Computed values

Crystal	Space group	Case	Theory	E_vac − E_F [eV]	observed
InSc2N3 (100)	P21/m	11.1 Å slab	DFT-PBEsol	5.23	-
VTi2C3 (001)	Immm	4.5 Å slab	DFT (LDA)	3.73	-
ZnMnSe2 (10-10)	P-3m1	13.0 Å slab	DFT-PBEsol	5.04	-
ordered NiSi0.5Ge0.5 (010)	Pmc21	11.3 Å slab	DFT-PBE	4.34	-
B27 FeB (001)	-	5.9 Å slab	DFT-PBEsol	4.81	FeB (Pnma): work function = 3.6 eV
Cu	Fm-3m	(111) surface, 12.6 Å film	r²SCAN+D3(BJ)	4.78	work function = 4.94 eV (fcc, single crystal, (111) face, photoemission)
B2NP	R3m	(11-20) surface, 4.3 Å film	DFT-PBE	5.47	-
SnSi2CGe2 (010)	Imm2	7.7 Å slab	DFT-PBEsol	4.96	-
HfZrC2	P-6m2	(11-20) surface, 10.0 Å film	DFT-r2SCAN	3.53	-
AuCd-type IrMo (110)	-	8.2 Å slab	DFT-PBE	4.44	-
FeNi (10-10)	R-3m	5.7 Å slab	DFT-PBEsol	4.70	-
C49 HfSi2 (100)	Cmcm	5.5 Å slab	DFT-r2SCAN	4.64	HfSi2 (Cmcm): work function = 4.51 eV (298 K)